Compound, Symmetry, Method, N(EF) [per eV per atom]
Ca2Sr2Ba3, "C2/m, no. 12", r2SCAN, 0.63